Calculated properties

When polar o-HfO2 with 6.25% of the cations replaced by Gd and 1.56% of the O sites left vacant as compensation (Hf30Gd2O63 SQS (one configuration), (001) film, in-plane strain -1% biaxial, single domain, long axis labelled 1, polarization axis labelled 3 with its sense taken from the fluorite parent) is calculated with PBEsol (remark: not checked against measurements), the elastic constant C11 is 401 GPa, the elastic constant C22 is 382 GPa, the elastic constant C33 is 389 GPa, the elastic constant C23 is 135 GPa, the elastic constant C13 is 130 GPa and the elastic constant C12 is 170 GPa.

When wurtzite AlN with Ca on 25% of the cation sites and Ta on 12.5% of the cation sites (stress-free, one quasi-random Al30Ca12Ta6N48 cell, single domain) is calculated with r2SCAN+rVV10 (remark: not checked against measurements), the elastic constant C11 is 238 GPa, the elastic constant C12 is 116 GPa, the elastic constant C13 is 96 GPa, the elastic constant C33 is 140 GPa and the elastic constant C44 is 67 GPa.